First-principles data

crystal & space group & method & result \\
\hline
InIrY$_3$ & Fmmm, #69 & DFT-r2SCAN & distance between nearest indium atoms 2.72 Å; distance between the nearest yttrium and iridium atoms 2.88 Å \\
La5Sc4Ag4 & I4/m & DFT-r2SCAN & ρλ figure of merit along the worst transport axis 38.4 ×10⁻¹⁶ Ω m²; spin polarization of the current 2 % \\
AgBe4SbO7 & P63mc & DFT-r2SCAN & theoretical smallest direct gap 3.07 eV; theoretical E$_{gap}$ with SO coupling 2.93 eV \\
Y5Rh15B4 & P4/mmm & DFT-r2SCAN & bulk modulus B 190 GPa \\
BeRbPO$_4$ & Pna2$_1$, #33 & DFT-r2SCAN & abs(C$_Q$) for Be 0.106 MHz; highest ν$_{NQR}$(Be) 0.058 MHz; V$_{zz}$ at the P nucleus 0.52 ×10²¹ V/m²; P quadrupolar asymmetry parameter η$_Q$ 0.29 \\
CaGeN$_2$ & Pna2$_1$, #33 & DFT-r2SCAN & abs(C$_Q$) for Ge 13.4 MHz; highest ν$_{NQR}$(Ge) 2.12 MHz \\
Ag$_5$RbS$_3$ & P$\bar{6}$2c, #190 & DFT-r2SCAN & E$_{hull}$ 0.0 meV/atom; cohesive energy per atom 3.06 eV per atom; density 5.64 g cm⁻³ \\
SnSc$_2$K$_2$O$_6$ & C2/m, #12 & r2SCAN shifted to the HSE06 gap & direct absorption edge (α = 1 μm⁻¹) 5.52 eV; theoretical onset–gap separation (E$_{onset}$ − E$_{gap}$) 0.20 eV; direct absorption edge (α = 10 μm⁻¹) 5.85 eV; direct absorption coefficient at 589 nm 0.00 per μm; ideal solar cell efficiency η (thickness L = 0.5 μm, direct absorption) 0.0 % \\
NaFe2F6 & P42nm & DFT-HSE06 & theoretical smallest direct gap 3.81 eV \\
Zr$_5$As$_3$S & P6$_3$/mcm, #193 & DFT-r2SCAN & average volume of zirconium atoms by Bader partitioning 15.2 Å3; average volume of arsenic atoms by Bader partitioning 24.2 Å3; average volume of sulfur atoms by Bader partitioning 18.3 Å3 \\
FrLiCm$_2$O$_4$ & Cmcm, #63 & DFT-r2SCAN & distance between the nearest lithium and oxygen atoms 1.97 Å; Cm–O nearest-neighbor distance 2.32 Å; distance between the nearest francium and oxygen atoms 3.20 Å \\
NbNi2Pd3 & Cmmm & DFT-r2SCAN & ρλ figure of merit along the worst transport axis 23.4 ×10⁻¹⁶ Ω m² \\
Fe$_4$LuB & P6/mmm, #191 & DFT-r2SCAN & interband contribution to ε$_2$ at 3 eV 14; interband contribution to ε$_2$ at 5 eV 7.0 \\
Au$_4$Ca$_3$Sr$_2$ & P2$_1$/c, #14 & DFT-r2SCAN & formation energy per atom -0.8 eV per atom \\
Ba2CuF6 & C2/m & r2SCAN+U & number of 5p electrons per barium atom in filled states 5.9; barycentre of the filled part of the Ba 5p band referenced to the valence band edge E$_v$ -9.94 eV; number of 3d electrons per copper atom in filled states 9.1; barycentre of the filled part of the Cu 3d band referenced to the valence band edge E$_v$ -2.80 eV; number of 2p electrons per fluorine atom in filled states 5.8; barycentre of the filled part of the F 2p band referenced to the valence band edge E$_v$ -2.54 eV \\
SnInAu$_2$Ba & I$\bar{4}$m2, #119 & DFT-r2SCAN & theoretical E$_{gap}$ with SO coupling 0.00 eV \\